r²SCAN on r²SCAN+rVV10 geometries gives a nonpolar o-phase (Pbcn) HfO2 (011) film with 8 layers of metal ions and vacuum on both sides (top and bottom surfaces each with 3 H2O added per 38 Å², Miller indices of the 4.9 × 5.7 × 5.2 Å cell) (remark: the same calculation in r2SCAN+rVV10 missed its lab check) a surface energy γ (mean of both faces, relative to the crystal and free H2O at 0 K) of -0.15 J/m² and a [E(slab + n H2O) − E(bare slab) − n E(H2O)]/n of -1.582 eV.